According to r2SCAN+rVV10, a free-standing rock-salt (Fm-3m) MgO(100) slab with 8 cation layers (both in-plane lattice parameters strained by +2%, bare faces) (remark: not checked against measurements) has an avg. bond length (cation layer no. 1 from the surface, top/bottom avg.) of 2.117 Å, an avg. bond length (cation layer no. 2 from the surface, top/bottom avg.) of 2.116 Å, an avg. bond length (cation layer no. 3 from the surface, top/bottom avg.) of 2.111 Å and an avg. bond length (cation layer no. 4 from the surface, top/bottom avg.) of 2.111 Å.

At the ωB97X-D3(BJ) level, gaseous GeCl3(NMe2)⁺ (doublet, cation of: trichloro(dimethylamino)germane) shows a center-to-ligand Ge-Cl separation of 2.083 Å, a Ge–N distance of 1.942 Å, a minimum bond angle θ(Cl–Ge–Cl) of 114 degrees, a maximum Cl–Ge–Cl valence angle of 115 degrees, a smallest Cl–Ge–N bond angle of 103 degrees and a largest ∠Cl–Ge–N of 105 degrees.

According to DFT-r2SCAN, an O atom (neighbours In at 2.12 Å (which has 6 O), In at 2.14 Å (3 O), Zn at 2.15 Å (4 O), In at 2.20 Å (5 O); 2.47 Å from the defect) at an O vacancy holding one H (charge 0; as H on metal; the missing O was bonded to 3 In; nearest metals In at 2.0 Å, In at 2.0 Å, In at 2.7 Å, In at 3.4 Å and In at 3.5 Å) in In-Zn-O in the amorphous phase (In:Zn at. ratio 2:1) (remark: not checked against measurements; a learned potential made the glass; it may ionize in a larger cell; this form is never the stable one in HSE06) has a ¹⁷O isotropic hyperfine coupling constant of -27.4 MHz, a principal value of A(¹⁷O) with the smallest magnitude of -20.2 MHz, an intermediate-magnitude ¹⁷O A-tensor principal component of -20.3 MHz and a largest-magnitude ¹⁷O A-tensor principal component of -41.5 MHz.

At the DFT-PBEsol level, polar orthorhombic (Pca21) ZrO2 with Y on 6.25% of the cation sites and compensating vacancies on 1.56% of the O sites, with the dopants filling adjacent cation planes in turn, normal to the polar phase's b axis (zero stress, Zr30Y2O63 supercell, single domain, axis 1 ∥ long axis, axis 3 ∥ P (fluorite reference)) (remark: not checked against measurements) shows a piezoelectric coefficient d33 of -2.9 pm/V, a piezoelectric coefficient d31 of -1.4 pm/V, a piezoelectric coefficient d32 of -3.6 pm/V, a piezoelectric coefficient d15 of -2.9 pm/V, a piezoelectric coefficient d24 of 9.9 pm/V and an effective d33,f of a film clamped by its substrate, along c of -4.51 pm/V.

At the r2SCAN+rVV10 level, the etch step (*O)2SiF2 + HF(g) + H2O(g) → (*O)SiF3 + *OH + H2O(g) (HF breaking the Si-O back bond, with H2O as the proton's relay; once the site has reacted with 1 HF) on α-cristobalite SiO2(101), θ(F) = 4.9 nm⁻² (1.63 nm² supercell) (remark: not checked against measurements; a better way to the gas may need less) shows a product desorption energy of 0.51 eV.

According to DFT-r2SCAN, a free-standing [110] NW (diameter 0.58 nm) of Si2W (I4/mmm) (9 atoms per unit cell, composition W3Si6, T = 300 K, transport along the wire axis) (remark: not checked against measurements; partly reconstructed from the ideal cut; magnetic here, unlike the bulk, perhaps spuriously) has a ballistic conductance of 3.24 G₀, a ballistic conductance normalised to cross-sectional area of 0.944 ×10¹⁵ S/m², a Sharvin conductance per unit area relative to the bulk value of 7.20, an electrical conductivity normalized to the bulk value for the same constant relaxation time of 6.15 and a percentage of ballistic conductance carried by majority-spin electrons of 77 %.

According to DFT-r2SCAN, w-AlN:Gd with Gd at 33.3% of cation sites ((0001) film, in-plane biaxial strain +2%, a single quasi-random Al32Gd16N48 configuration) (remark: not checked against measurements) has an ε11^S (static, ⊥ c) of 11.28 and an εzz (static, z ∥ c) at constant strain of 14.96.

According to CCSD(T)//ωB97X-D3(BJ), the gas-phase dissociative electron attachment e⁻ + ZnEtCl → ZnEt + Cl⁻ (remark: not checked against measurements) has a 0 K thermochemical threshold energy of 1.17 eV.